First-principles data

LDA run on B5PAs3Sb (R3m, no. 160), (11-20) face, t_film = 6.8 Å (remark: doubtful: it includes the strain energy of another functional's geometry) finished: γ_surf = 1.61 J m⁻²